DFT results

When PbCO3 in Pmmn is calculated with r²SCAN+rVV10, the heat of formation is -1.49 eV per atom. When PbCO3 (orthorhombic, Pnma) is measured, the formation enthalpy is -699.1 kJ/mol, or -1.449 eV/atom (298 K).
When ordered Rb0.8K0.2I in Immm is calculated with GGA-PBEsol, the lowest optical phonon frequency at Γ (imaginary shown as negative) is 22.70 1/cm.
When Si3GeSn2 in P3m1 is calculated with GGA-PBEsol, the mean atomic volume is 24.8 Å^3/atom.
When CoPd5 in Cmmm (at 5 GPa) is calculated with MEAM (force field), the mean atomic volume is 13.7 Å^3/atom.
We ran r2SCAN meta-GGA on PbCdSnTe3 in Imm2 and found that its mean atomic volume is 31.8 Å^3/atom.
When BaFeCoP2 in C2 is calculated with SevenNet-l3i5 (machine-learned potential), the heat of formation is -0.87 eV per atom.
When ordered Cr2Al0.5Ga0.5 in Cmmm is calculated with r2SCAN meta-GGA, the crystallographic density Dx is 6.891 g/cm3, the ⟨dNN⟩ is 2.437 angstrom, the cell parameter a is 4.139 angstrom, the b-axis lattice constant is 8.570 angstrom, the lattice parameter c is 4.140 angstrom and the ⟨d⟩ from the Cr site to its 9 NNs is 2.504 angstrom.
When Sc3Ga2Al2N7 in R3m ([11-20] axis strained uniaxially by +2.4%) is calculated with PET-OMat-S+D3(BJ) (machine-learned potential), the E_strain is 6.187 meV atom⁻¹ and the σ (uniaxial, tension positive) is 8.250 GPa.